Computed values

Q: What does HSE06 give for interstitial O near the interface of amorphous Al2O3 on amorphous SiO2 (2.0 Å into the amorphous Al2O3 from interface 1, bonded to 3 Al at charge +2, bonded to 4 Al at charge -2) (remark: one site in one model; one charge is only metastable; the glass itself may hold the carrier; includes a wider rearrangement of the stack; the defect moves or rebonds away from this site; not converged with the cell's size; this method missed its lab check)?
A: The transition level above valence band of amorphous Al2O3 (+2/+1) is -0.39 eV, the transition level below conduction band of amorphous Al2O3 (+2/+1) is 5.82 eV, the transition level above valence band of amorphous SiO2 (+2/+1) is 0.13 eV and the transition level below conduction band of amorphous SiO2 (+2/+1) is 7.34 eV.